Simulation summary

α-cristobalite SiO₂(101) slab with single (Q3) silanols at a coverage of 4.9 nm⁻², Ga atom (bonded to 3 C, and to O of the surface) of intact adsorbed Ga(iPr)3, surface coverage 0.61 nm⁻² by PBEsol ΔSCF on r2SCAN+rVV10 geometries (remark: not checked against measurements) => core-level Ga 2p3/2 binding-energy shift (relative to Ga bonded to 3 C in gaseous Ga(iPr)3) -1.18 eV
m-HfO₂(001), aminated, with bridging NH₂ and bridging OH densities of 3.8 and 3.8 per nm² respectively, band of the N-H stretch of NH bonded to three Hf (one mode per cell) at the reacting site after the step N-H* + HfCl4 → N-HfCl3* + HCl, lateral cell size 1.1 nm² by PBEsol (remark: such values missed their lab check in r2SCAN+rVV10; the product may have lower forms) => vibrational frequency in the harmonic approximation 3423 cm^-1
ZnInGaO₄ in R3m, substitutional vanadium on the In site, ordered structure, charge state +1, 1 unpaired electron by PBEsol => d_NN(V–O) 1.85 Å, distance from V to each of its 2nd to 3rd closest O neighbors 1.99 Å, d(V–O) for the 4th nearest O atom 2.01 Å, d(V–O) for the 5th nearest O atom 2.04 Å, d(V–O) for the 6th nearest O atom 2.06 Å
(1̄11) face of bare monoclinic ZrO₂, ordered monolayer of the carboxylic acid C7H5F9O2 (R-COOH → RCOO* + H*, R = 1H,1H,2H,2H-perfluorohexyl, H* on a surface anion), surface density 3.38 molecules per nm², 3 in each cell by rev-vdW-DF2 => no. of gauche bonds in tails 1 per cell, number of adsorbate–surface bonds averaged over the molecules 2 per molecule, mean bonding distance between oxygen in the molecule and zirconium in the surface 2.25 Å
Si, defect pair of substitutional Au and vanadium at an interstitial site, charge -1, spin 3/2, about C3v symmetry, nucleus: Si with 4 Si at 2.36 to 2.43 Å and 1 V at 2.72 Å, 2.72 Å from the atom with the most spin, mean of 3 alike by HSE06 (remark: sensitive to the k-mesh; the isotropic part lacks core polarization) => A_iso(²⁹Si) 5.19 MHz, axial component b of the ²⁹Si hyperfine tensor (A∥ = a + 2b) -2.59 MHz
alpha-Al₂O₃, substitutional Na on the Al site (Na_{Al}), overall spin moment 2 μB when the defect charge is 0, 1 μB when it is -1 by r2SCAN (remark: less sure for a partly filled level; such values missed their lab check) => effective phonon energy at charge 0, 0/-1 configuration coordinate 41 meV, lattice relaxation energy in charge state -1, starting from the relaxed structure of charge state 0 0.67 eV, electron–phonon coupling strength (Huang–Rhys factor) in charge state -1, from the geometry of charge state 0 9.9, effective phonon energy at charge -1, 0/-1 configuration coordinate 43 meV, spectral width of the emission at T = 0 K (e⁻ capture, initial q = 0) 0.59 eV
clean Ir(111), band of the scissor of CH2 bonded to C and Zn (one mode per cell) at the reacting site after the step ZnEt2 → ZnEt* + Et*, lateral cell size 1.0 nm² by PBEsol (remark: not checked against measurements; the product may have lower forms) => infrared intensity per cell for polarization perpendicular to the surface 0.4 km/mol
GaN, defect pair of substitutional O on the N site and F at an interstitial site (O_{N}–Fᵢ), charge 0, Cs symmetry, local vibrational mode: the 3rd highest of 5, mainly a stretch of Ga-F, in a phonon gap by r2SCAN (remark: its lab check passed, but had no case like this) => harmonic ¹⁶O → ¹⁸O isotope shift for the defect O atom -0.8 cm^-1
Si(CH₃)₃-NHSiH₃ + NH₄⁺/F⁻ (aqueous Si–N cleavage, SiCN cluster model), 3 extra explicit H2O, [preassociated etchant] = 1 M, associative mechanism by ωB97M-V/SMD//B3LYP-D4 (remark: this method missed its lab check; ωB97M-V's Si-N barriers are far below those from measured etch rates) => gas-phase electronic energy term in the Gibbs free energy barrier ΔG‡ at 25 °C 71.7 kJ/mol, continuum solvation contribution to ΔG‡ at 25 °C -50.5 kJ/mol, ΔZPE term of the free-energy barrier ΔG‡ at 25 °C 1.8 kJ/mol, thermal enthalpy correction to ΔG‡ (excluding ZPE) at 25 °C 4.8 kJ/mol, −TΔS contribution to ΔG‡ at 25 °C 42.4 kJ/mol
the gas-phase addition VOCl3 + SiH2Cl2 → V(SiH2ClO)Cl4 by CCSD(T)//ωB97X-D3(BJ) (remark: not checked against measurements; its basis overbinds saddles with such heavy atoms, so the barrier is probably too low) => enthalpic barrier at 298 K from infinitely separated reactants along the singlet reaction path 127.7 kJ/mol
HO₂⁻(aq) oxidation of the Si–C bond of the SiC or SiCO cluster model SiF₃–CH₂SiH₃, 1 M etchant, +3 explicit H2O, multi-step oxidation by ωB97M-V/SMD//B3LYP-D4 (remark: this method missed its lab check; no saddle was found, so a constrained structure stands in for it) => E_el(TS1, Si-O formation) − E_el(separated reactants) -21.4 kJ/mol
HfZrO₄ in Pc, substitutional Cr on the Hf site (Cr_{Hf}), overall spin moment 1 μB when the defect charge is +1, 2 μB when it is 0 by r2SCAN (remark: the host also self-traps holes; from an extrapolated curve; such barriers missed their lab check, and real ones can be far lower) => classical thermal barrier for hole capture from the 1D configuration-coordinate model, starting charge state 0 0.02 eV, ΔE_b for h⁺ capture (Marcus), initial charge state 0 0.02 eV